{"formula": "NbTa2Mo3", "sg": "Amm2, No. 38", "case": "on the lattice of NbW2Mo3", "xc": "DFT-r2SCAN", "electronic DOS in a window of about ±0.2 eV centered on the Fermi energy [states/eV per atom]": 0.601, "direction-averaged Drude plasma frequency [eV]": 7.572, "ρ × λ (directional average) [10⁻¹⁶ Ω m²]": 7.184}
{"formula": "Na3MnH6", "sg": "R-3", "xc": "PET-OMat-S (machine-learned potential)", "wavenumber of the lowest-lying optical phonon at the Brillouin zone centre (negative if imaginary) [cm^-1]": 65.34}
{"formula": "CdHgS2", "sg": "P3m1", "case": "1 + 1 superlattice", "xc": "PET-OMAD-S+D3(BJ) (machine-learned potential)", "lattice thermal conductivity at 300 K, averaged over x, y and z [W/(m·K)]": 1.550, "phonon thermal conductivity perpendicular to the c-axis at 300 K [W/(m·K)]": 1.724, "lattice thermal conductivity in the c direction at 300 K [W/(m·K)]": 1.203, "isotopically pure lattice thermal conductivity κ_pure at 300 K, averaged over x, y and z [W/(m·K)]": 1.567}
{"formula": "Ga2NAs", "sg": "P3m1", "case": "+1.5% biaxial strain in the (11-20) plane", "xc": "DFT-r2SCAN", "mean atomic volume [Å^3/atom]": 16.9}
{"formula": "ordered Zr0.5Ti0.5VSi", "sg": "P4mm, No. 99", "xc": "RPA@r2SCAN", "formation energy per atom [eV atom⁻¹]": -0.68}
{"formula": "NbTiS4", "sg": "P-1", "xc": "HSE06+D3(BJ)", "computed bandgap [eV]": 0.00}
{"formula": "Ag9Li", "sg": "P4/mmm, No. 123", "case": "on the lattice of Ag9Cu", "xc": "DFT-r2SCAN", "mean nearest-neighbour distance [Å]": 2.834, "average nearest-neighbor distance at the 12-coordinate Li site [Å]": 2.796}
{"formula": "ordered PtSe0.75S0.25", "sg": "I-42m, No. 121", "xc": "DFT-PBEsol", "formation energy per atom [eV atom⁻¹]": -0.30}
{"formula": "MgZr4Cu", "sg": "P4/mmm, No. 123", "xc": "SevenNet-l3i5 (machine-learned potential)", "mean atomic volume [Å^3/atom]": 21.3}
{"formula": "ordered CdS0.25Se0.5Te0.25", "sg": "R3m, No. 160", "xc": "DFT (LDA)", "electronic DOS in a window of about ±0.2 eV centered on the Fermi energy [states/eV per atom]": 0.207}
{"formula": "ordered Fe2Sb0.5As0.5", "sg": "Imma, No. 74", "xc": "HSE03", "electronic DOS in a window of about ±0.4 eV centered on the Fermi energy [states/eV per atom]": 0.371, "spin polarization around the Fermi energy [%]": -28.31, "highest spin magnetic moment among all atomic sites [μB]": 3.230, "ΔE_mix vs. P4/nmm Fe2As and P4/nmm Fe2Sb [meV atom⁻¹]": 30.91}
{"formula": "MgCd2SeTe2", "sg": "Cm, No. 8", "case": "at 2 GPa", "xc": "DFT-HSE06", "computed bandgap [eV]": 2.06}
{"formula": "Nb6RhAu", "sg": "Pm-3, No. 200", "xc": "MS-PBEl", "electronic DOS in a window of about ±0.4 eV centered on the Fermi energy [states/eV per atom]": 0.987, "ΔE_mix vs. Pm-3n Nb3Rh and Pm-3n Nb3Au [meV atom⁻¹]": -0.199}
{"formula": "ordered Si0.5Sn0.5", "sg": "Pmma, No. 51", "case": "at 4 GPa", "xc": "DFT (LDA)", "mean atomic volume [Å^3/atom]": 24.6}
{"formula": "Ti3Mo2Si2C7", "sg": "R3m, No. 160", "case": "-0.75% biaxial strain in the (0001) plane", "xc": "DFT-r2SCAN", "out-of-plane strain normal to (0001) [%]": 0.631}
{"formula": "ordered HgS0.25Se0.75", "sg": "R3m, No. 160", "xc": "Stillinger-Weber (force field)", "wavenumber of the lowest-lying optical phonon at the Brillouin zone centre (negative if imaginary) [cm^-1]": 32.07}